[HSE06] tellurantimony (Sb2Te3), N atom occupying a Te lattice site, on the 6c site with fractional coordinates (0, 0, 0.21): (0/-1) defect level above the top of the valence band = 0.00 eV, (0/-1) defect level below the bottom of the conduction band = 0.45 eV
[r2SCAN+rVV10 with HSE06 band edges] HfS3 in Cmcm, No. 63, Se atom occupying a S lattice site, 8g site at (0.2, 0.91, 0.25): (0/-2) defect level above the top of the valence band = 1.67 eV, (0/-2) defect level below the bottom of the conduction band = 0.12 eV
[r²SCAN] BaHfF6 in Cmme, No. 67, self-trapped hole (STH): polaron binding energy = 2.17 eV, E_t − E_v = 5.19 eV, strain energy of the distorted lattice = 3.02 eV
[r²SCAN] antiferrodistortive SrTiO3, Fe atom occupying a Ti lattice site (remark: sensitive to the host's soft mode; the perfect host can distort, which the reference lacks): (+1/-1) defect level above the top of the valence band = 0.86 eV, (-1/-2) defect level above the top of the valence band = 2.36 eV
[r²SCAN] ordered Cd0.5Zn0.5O(0 1 0) in Pna21, No. 33, outermost layer O, subsurface CdZn, from the bulk band edges: ionisation energy = 5.96 eV
[r2SCAN+rVV10 with HSE06 band edges] ordered SrSe0.25S0.75 in C2/m, No. 12, F atom occupying a Se lattice site, at the defect's most favorable μ limit (remark: further charges may be stable): charge-state +1 formation energy (E_F at the VB maximum) = -1.94 eV, charge-state -1 formation energy (E_F at the VB maximum) = 4.81 eV
[r2SCAN with HSE06 band edges] alpha-quartz GeO2 in P3121, No. 152, Al atom occupying a Ge lattice site: emission FWHM at room temperature for electron capture in charge state 0 = 0.70 eV
[PBE0] InGaZnO4 in P2/m, Li on Zn's site next to N on O's site, an ordered alloy (remark: the host may rearrange around Li_Zn–N_O(+6); Li_Zn–N_O(+6) may not be converged; N_O(+5) may not be converged): E_b ((Li_{Zn}–N_{O})^{+6} formed from Li_{Zn}^{+1} + N_{O}^{+5}, energy released on pairing) = 1.23 eV
[HSE06] wollastonite-type CaGeO3, Cl atom occupying an O lattice site, Wyckoff 2i, at 0.23 0.64 0.54 in direct coordinates: (+1/-1) defect level above the top of the valence band = 3.78 eV, (+1/-1) defect level below the bottom of the conduction band = 1.71 eV
[r²SCAN] CaBiO3(10-17) in R3, No. 146, outermost layer CaO, subsurface O: WF = 5.27 eV
[r²SCAN] SrSiO3(0 0 1) in P212121, No. 19, outermost layer O, subsurface Sr: displacement of surface oxygen atoms away from the middle of the slab = -0.09 Å
[r²SCAN] chalcopyrite MgSiP2, neutral P vacancy, P-rich chemical potentials: defect formation enthalpy ΔH_f = 3.29 eV
[HSE06] monoclinic HfO2 in P21/c, No. 14, O vacancy next to a N atom occupying an O lattice site: total magnetic moment in charge state +4 = 1 Bohr magnetons, total magnetic moment in charge state +3 = 0 Bohr magnetons, total magnetic moment in charge state +1 = 0 Bohr magnetons, total magnetic moment in charge state 0 = 1 Bohr magnetons, total magnetic moment in charge state -1 = 0 Bohr magnetons, total magnetic moment in charge state -2 = 1 Bohr magnetons
[DD-RSH-CAM] K2Sn(NH2)6 in R-3, No. 148, K vacancy (remark: further charges may be stable): (0/-1) defect level above the top of the valence band = 2.39 eV, (0/-1) defect level below the bottom of the conduction band = 3.66 eV
[r²SCAN] SrV6O11 in P63/mmc, No. 194: total magnetic moment per atom = 0.56 μB/atom
[r²SCAN] MgZr2 in R-3m, (0001) surface, ending in half a plane of Mg over Zr: displacement of surface magnesium atoms away from the middle of the slab = -0.32 Å
[HSE06] MgO in Fm-3m, Cl migration by the interstitial mechanism, rock-salt, charge -1: migration energy (E_m) for three-dimensional transport = 0.94 eV
[r²SCAN] TiNbC(10-10) in P3m1, No. 156, outermost layer Nb, subsurface C: WF = 3.46 eV
[HSE06] zinc-blende Si0.5Ge0.5 in F-43m, No. 216, P atom occupying a Si lattice site next to a P atom occupying a Si lattice site, atomically ordered alloy (remark: P_Si–P_Si(+2) can rearrange into a lower defect; P_Si–P_Si can rearrange into a lower defect; P_Si(+1) can rearrange into a lower defect): E_b ((P_{Si}–P_{Si})^{+2} formed from P_{Si}^{+1} + P_{Si}^{+1}, energy released on pairing) = -0.29 eV
[HSE06] SrBi2O6 in P-31m, (10-10) surface, ending in half a plane of SrO2 over Bi, from the bulk band edges: electron affinity = 4.87 eV
[HSE06] MgTi2O2(PO4)2 in P21/c, No. 14, Li atom occupying a Mg lattice site (remark: further charges may be stable): (0/-1) defect level above the top of the valence band = 1.08 eV, (0/-1) defect level below the bottom of the conduction band = 3.99 eV
[r2SCAN on a learned potential's paths] BaPt5 in P6/mmm, No. 191, Pt interstitial migration, path: the easiest that leads in all three directions: energy barrier for 3D migration = 2.66 eV
[DD-RSH-CAM] LiAl(NH2)4 in P21/c, No. 14, Li vacancy (remark: further charges may be stable): (0/-1) defect level above the top of the valence band = 3.09 eV, (0/-1) defect level below the bottom of the conduction band = 4.34 eV
[r2SCAN+rVV10 with HSE06 band edges] ordered Ga0.5Al0.5Sb in R3m, No. 160, O atom occupying a Sb lattice site, 3a site (0, 0, 0.12), most favorable growth conditions for the defect (remark: further charges may be stable): formation energy with the Fermi level at midgap = 3.25 eV